GaSb in F-43m, #216, Ge substituting for Sb at the Sb core of a 30° Shockley partial, Burgers vector 1/6⟨112⟩, line along ⟨110⟩, glide plane (111), core structure: glide set, with its core atoms paired along the line, one defect per 17.3 Å of line | HSE06 on r2SCAN geometries (remark: not checked against measurements; an electronic state is unsure) | stable q (core site, EF − EV = Eg/2): -1 e | ground-state charge of the defect in bulk material away from the dislocation, EF at the middle of the band gap: -1 e
a Si dangling bond (backed by two Si and one Ge) with added F near the interface of nitrided SiO2 on Si0.75Ge0.25(110) strained to Si, 1.0 Å into the Si0.75Ge0.25 from interface 2 | HISS (remark: one site in one model; the site was built around H, so may be tight; a lower structure may be missing; not checked against measurements) | F binding energy at fixed charge state q = 0 (free-atom reference, positive = bound): 5.71 eV | binding energy of F in the p-type limit (EF at the Si0.75Ge0.25 VBM, free-atom reference, positive if bound): 5.71 eV | fluorine binding energy referenced to the isolated atom (Fermi energy at the center of the Si0.75Ge0.25 bandgap, positive if favorable): 5.71 eV | binding energy with respect to free atomic fluorine for a Fermi level at the Si0.75Ge0.25 conduction-band edge (positive means favourable): 5.52 eV